DFT (r2SCAN) predicts that the B3 Ni7 (20-21) surface in P6₃mc, #186 (spin polarization neglected) has a surface energy per unit area of 2.56 J/m^2. DFT (r2SCAN) predicts that Ni5P4 in P63mc has a modulus of rigidity of 86 GPa and a Young's modulus E of 224 GPa.